Computed values

With r2SCAN+rVV10, we obtain for hexagonal Li₄Ir₃F [P6₃/mmc] a ħω_p,max − ħω_p,min of 7.89 eV.
With r2SCAN+rVV10, we obtain for orthorhombic LaYTe₄S₂ [Amm2] a ħω_p,max − ħω_p,min of 7.97 eV.